Calculated properties

Crystal & Space group & Theory & Result \\
\hline
LiPd$_6$Bi & P4/mmm & r2SCAN & mean Bader atomic volume of lithium 3.3 Å³; mean Bader atomic volume of palladium 17.6 Å³; mean Bader atomic volume of bismuth 17.6 Å³ \\
Cs$_4$RuO$_4$ & C2/m & r2SCAN+rVV10 & calculated band gap 0.7 eV \\
Sr$_2$Pd$_3$CuAl$_4$ & P-4m2 & r2SCAN & Sr 4d contribution to N(E$_F$) in states per eV per Sr atom 0.55; Pd 4d contribution to N(E$_F$) in states per eV per Pd atom 0.21; Cu 3d contribution to N(E$_F$) in states per eV per Cu atom 0.10; Al 3p contribution to N(E$_F$) in states per eV per Al atom 0.64 \\
CsKNa$_2$Se$_2$ & P4mm & r2SCAN+rVV10 shifted to the HSE06 gap & zero-frequency electronic refractive index 1.96; optical permittivity ε$_{opt}$ 3.83; RI at 589 nm 2.06; Δn (long-wavelength limit) 0.024; Δn(589 nm) 0.027; Abbe's number 12 \\
CaHfSb & P4/nmm & r2SCAN+rVV10 & ratio of absorption cross-section to particle volume for a small sphere suspended in water at wavelengths of 400 to 700 nm 13 μm²/μm³; ratio of absorption cross-section to particle volume for a small sphere suspended in water at wavelengths of 700 to 1350 nm 5.2 μm²/μm³ \\
KSb(CO3)2 & C2/c & r2SCAN & effective mass m$_n$* for electrons 4° away from the c axis 2.8 mₑ; m$_e$*[010] 10 mₑ; m$_e$* at 4° from the (100) plane normal 12 mₑ \\
Hf$_2$Ni$_2$Ag & P4/mbm & r2SCAN & ε″ (interband, 3 eV) 15; ε″ (interband, 5 eV) 8.1 \\
La$_2$MgCoAl & P4/mmm & r2SCAN & elastic tensor component C$_{11}$ 86.1 GPa; elastic tensor component C$_{12}$ 22.5 GPa; elastic tensor component C$_{13}$ 33.4 GPa; elastic tensor component C$_{33}$ 116 GPa; elastic tensor component C$_{44}$ 23.1 GPa; elastic tensor component C$_{66}$ 11.1 GPa \\